Computed values

Formula	System	Method	Remark	Result
reaction Zn(C2H5)(hfac)* → Zn(hfac)* + C2H5* on Cu(111)	hfac: hexafluoroacetylacetonate	RPBE//rev-vdW-DF2	the reactant is unbound in this method, so this means little; the top lies below the separated reactants or products	reaction barrier measured from the adsorbed reactant -0.05 eV
Re(OH) + O⁺ + 2e⁻ channel in the electron ionization of gas-phase ReO(OH)	-	r²SCAN-D4//ωB97X-D3(BJ)	not checked against measurements	reaction threshold energy from thermochemistry at 0 K 20.83 eV
polar dissociation of an isolated SnCl3(NCO) molecule to SnCl2(NCO)⁺ and Cl⁻ by electron impact	-	PBE0-D3(BJ)//ωB97X-D3(BJ)	not checked against measurements	reaction threshold energy from thermochemistry at 0 K 8.63 eV
reaction Ru(PhEt)* + O* → Ru(cyclo[C(CHCH3)CHCHCHCHCH])* + OH* on Ru(10-11)	PhEt: ethylbenzene	rev-vdW-DF2	this method missed its lab check; the barrier may be too low, as DFT didn't follow the whole path	activation energy E_a (reference: reactants adsorbed separately) 1.22 eV
180° polarization domain wall on (11-20) in wurtzite-structure Al0.417In0.583N	armchair 180° wall, one random site decoration, 240 sites	PBEsol on r²SCAN+rVV10 geometries	not checked against measurements	domain wall formation energy per unit area 271 mJ/m²; mean ΔE_DW,mig (flat wall, single step) 265 mJ/m²
a single W adatom on Ir(111)	-	transition-state theory on r²SCAN+rVV10	this method missed its lab check on barriers	single-path hopping rate in the most favorable direction at 25 °C 15 s⁻¹; single-path hopping rate in the most favorable direction at 100 °C 2900 s⁻¹; single-path hopping rate in the most favorable direction at 250 °C 1.1e+06 s⁻¹; single-path hopping rate in the most favorable direction at 400 °C 3e+07 s⁻¹
gas-phase reaction e + ZrF3(OH) → OH⁺ + ZrF3 + 2e	-	B2GP-PLYP-D3(BJ)//ωB97X-D3(BJ)	not checked against measurements	reaction threshold energy from thermochemistry at 0 K 18.49 eV
Fe–Te pair (neutral atoms, isolated)	zero of energy at infinitely separated atoms, lowest electronic state obtained	scalar-relativistic Hartree-Fock	not checked against measurements	interaction energy ΔE_int at 1.3 Å 49.00 eV; interaction energy ΔE_int at 1.4 Å 32.91 eV; interaction energy ΔE_int at 1.5 Å 21.68 eV; interaction energy ΔE_int at 1.6 Å 14.14 eV; interaction energy ΔE_int at 1.8 Å 5.637 eV; interaction energy ΔE_int at 2 Å 1.800 eV
hexagonal lanthanum(III) oxide	substitutional Zn impurity at the La site, total magnetic moment 1 μB for q = -2 and 0 μB for q = -3	HISS + one-dimensional multiphonon theory with HSE06 coupling	one charge is never the lowest (negative U); other routes probably dominate; such values missed their lab check badly, and real capture can be far faster	direct non-radiative multiphonon capture cross-section for electrons at 300 K, defect initially in charge state -2 5.4e-21 cm²
wurtzite Ga0.67Sc0.33N(0001) capacitor with short-circuited Pt(111) electrodes	8 cation monolayers, chemically ordered with zigzag rows of the minor cation, single-domain state, abrupt contacts to fcc Pt strained onto the film	r²SCAN+rVV10	not checked against measurements	P_⊥ (E = 0, mid-film structure, vs. layered hexagonal) 115.7 μC/cm²; displacement field D in the middle of the film 116.5 μC/cm²; through-thickness strain in the middle of the film relative to bulk strained to the same in-plane lattice 0.1 %; average out-of-plane polar cation–anion displacement in the bulk 0.58 Å
amorphous Si3N4 film surface with NH2 and NH site densities of 4.3 and 4.3 nm⁻², respectively	MoO2Cl2 adsorbed on a full inhibitor layer of methanesulfonic acid (bound by MeSO3H + NH2* → CH3SO3* + NH3; 3.4 per nm²), less one molecule per cell,, 1.16 nm² slab cell, gas phase at 10 Pa	transition-state theory on HSE06-D3(BJ)//r²SCAN+rVV10	not checked against measurements; one patch of a glass that a learned potential made; the slab has a lower form; with estimated vibrations	base-10 logarithm of the equilibrium fractional coverage of the intact adsorbate at 400 °C, without reactions -4.7
rutile modification of TiO2	(110) film strained 25% of the way to the lattice of MoO2, space group Imma	GGA-PBEsol	not checked against measurements	minimum Γ-point optical phonon wavenumber (24-atom cell, without LO/TO splitting) 37 cm-1; highest Γ-point optical phonon frequency (24-atom cell, without LO-TO splitting) 793 cm-1
WO2Cl(a) → WO2(a) + Cl(a) on the Si-terminated (112) face of the tetragonal polymorph of WSi2	-	harmonic transition-state theory on r²SCAN+rVV10//rev-vdW-DF2	the same calculation in rev-vdW-DF2 missed its lab check on barriers; the saddle has no imaginary mode on a rigid slab; the surface itself rearranges	log10(k_f/s⁻¹) at 200 °C 7.8; log10(k_f/s⁻¹) at 300 °C 8.6; log10(k_f/s⁻¹) at 400 °C 9.1
(100)-oriented TiO2/HfO2 superlattice in the rutile structure	3 cation planes alternating with 3, P2 cell under zero external stress	r²SCAN+rVV10	not checked against measurements	ECN of Hf 6; maximum Hf displacement from the ideal position 0.15 Å; maximum O displacement from the ideal position 0.19 Å
amorphous InGaZnO4 with a low mass density of 5.24 g cm⁻³	In atom (with a share of the trapped electrons; neighbours O at 2.09, 2.17, 2.23 and 2.46 Å; nearest metal In at 2.96 Å; 2.99 Å from the defect) at interstitial H (charge -1; as a hydroxyl; nearest metals Ga at 2.5 Å, In at 2.6 Å, Zn at 2.8 Å, In at 3.0 Å and In at 3.1 Å)	HSE06 on r²SCAN geometries	such values missed their lab check, which had only other elements; a learned potential made the glass; metals trap two of the electrons, and in HSE06 such forms are almost never as stable as charge +1	C_Q(¹¹⁵In) -167 MHz; η (EFG) 0.63
the 180° domain wall on (11-20) in wurtzite Al0.583Mg0.208Ti0.208N	the armchair inversion boundary, one random arrangement of 240 sites	PBEsol on r²SCAN+rVV10 geometries	not checked against measurements	domain wall formation energy per unit area 212 mJ/m²; mean ΔE_DW,mig (flat wall, single step) 185 mJ/m²